Computed values

isolated Cu adatom on a pseudomorphic Au monolayer on W(110) / RPBE (remark: the same calculation in r2SCAN+rVV10 missed its lab check on metal adatoms; the added element's arrangement is assumed) / adsorption energy from the free atom (negative if bound): -2.337 eV
wurtzite GaN (space group P63mc), Fe on Ga's site next to a vacancy of N, charge 0, spin 2, about Cs symmetry, nucleus: Ga with 3 N at 1.94 Å, 3.08 Å from the atom with the most spin / HSE (remark: the isotropic part lacks core polarization) / principal ⁶⁹Ga hyperfine value (smallest in size): 9.41 MHz / principal ⁶⁹Ga hyperfine value (middle in size): 9.98 MHz / principal ⁶⁹Ga hyperfine value (largest in size): 12.9 MHz